Calculated properties

Task: estimate the GGA-PBEsol result for Cs2IF (P4/mmm) (remark: doubtful: the cell and its end members may not have kept one structure).
Answer: energy of mixing ΔE_mix (reference states: CsF and CsI, both in space group Fm-3m) 227.0 meV atom⁻¹